First-principles data

- gas-phase reaction SiCl3OCH(CH2N(CH3)2)(CH3) → CH3N(CH3)CH2C(CH3)O + SiHCl3: ωB97M-V//PBE0-D3(BJ) (remark: this method missed its lab check on main-group barriers) activation enthalpy ΔH‡ at 298 K, one step 248.7 kJ mol⁻¹
- gas-phase reaction Hf(NMe2)3(StBu) → Hf(NMe2)3(SH) + Me2C=CH2: CCSD(T)//PBE0-D3(BJ) (remark: not checked against measurements) ΔH‡_298K for a single step 230.3 kJ mol⁻¹
- gas-phase reaction BH2Br → BBr + H2: rev-vdW-DF2//PBE0-D3(BJ) (remark: the same calculation in ωB97M-V missed its lab check on main-group barriers) activation enthalpy ΔH‡ at 298 K, one step 350.2 kJ mol⁻¹
- gas-phase reaction InEt2(hmds) + H2O → InEt(hmds)(OH) + C2H6, hmds: bis(trimethylsilyl)amido: PBE0-D3(BJ) (remark: not checked against measurements; the barrier from the reactants' complex may be much higher) single-step enthalpy barrier at 298 K from separated reactants 47.0 kJ mol⁻¹, entropy of the transition state relative to the separated reactants at 298 K and 1 bar, single step -162 J/(mol K)
- gas-phase reaction cyclo[CHCHCHCHCHCHCHCH] → cyclo[CCHCHCCHCHCHCH] + H2: RPBE//PBE0-D3(BJ) (remark: the same calculation in ωB97M-V missed its lab check on main-group barriers) activation enthalpy ΔH‡ at 298 K, one step 424.6 kJ mol⁻¹
- gas-phase reaction TiBr<sub>4</sub> + CH<sub>3</sub>OH → Ti(CH<sub>3</sub>O)Br<sub>3</sub> + HBr: r²SCAN-D4//ωB97X-D3(BJ) (remark: the same calculation in ωB97M-V missed its lab check on activation energies) enthalpy of activation at 298 K (singlet pathway, from separated reactants) 10.6 kJ mol⁻¹
- gas-phase reaction Al(CH3CH(CH3)O)(CH3)2 + SiH3NHSiH3 → Al(N(SiH3)2)(CH3)2 + CH3CH(CH3)OH, second reactant: a molecular model of an imide bridge; surface modeled: silicon nitride: PBE0-D3(BJ)//ωB97X-D3(BJ) (remark: not checked against measurements; the saddle lies below the separated products) enthalpy of activation at 298 K (singlet pathway, from separated reactants) -41.9 kJ mol⁻¹
- gas-phase abstraction from WCl<sub>6</sub> by CH<sub>3</sub> to form WCl<sub>5</sub> and CH<sub>3</sub>Cl: PBE0-D3(BJ)//ωB97X-D3(BJ) (remark: the same calculation in ωB97M-V missed its lab check on activation energies; strong spin-orbit coupling is left out) enthalpy of the doublet transition state relative to the separated reactants at 298 K -10.5 kJ mol⁻¹
- gas-phase reaction RuO4 + Si(OH)(NH2)3 → RuO3(OSi(NH2)3)(OH), second reactant: a molecular model of a silanol on nitride; surface modeled: silicon nitride: PBE0-D3(BJ)//ωB97X-D3(BJ) (remark: not checked against measurements) enthalpy of activation at 298 K (singlet pathway, from separated reactants) 107.1 kJ mol⁻¹
- gas-phase reaction In(OEt) → In(OH) + C2H4: ωB97M-V//PBE0-D3(BJ) (remark: not checked against measurements) ΔH‡_298K for a single step 255.1 kJ mol⁻¹, one-step Gibbs energy of the transition state relative to the reactants at 298 K and 1 bar 254 kJ mol⁻¹, one-step Gibbs energy of the transition state relative to the reactants at 500 K and 1 bar 253 kJ mol⁻¹, one-step Gibbs energy of the transition state relative to the reactants at 700 K and 1 bar 251 kJ mol⁻¹
- gas-phase reaction AsCl3 + HF → AsFCl2 + HCl: PBE0-D3(BJ) (remark: not checked against measurements; the barrier from the reactants' complex may be much higher) single-step enthalpy barrier at 298 K from separated reactants 96.5 kJ mol⁻¹, entropy of the transition state relative to the separated reactants at 298 K and 1 bar, single step -128 J/(mol K)
- gas-phase reaction cyclo[C(CH2CH3)CH2CH2CH2CH2CH] → cyclo[C(CH2CH3)CHCH2CH2CHCH] + H2: ωB97M-V//PBE0-D3(BJ) (remark: this method missed its lab check on main-group barriers) activation enthalpy ΔH‡ at 298 K, one step 263.3 kJ mol⁻¹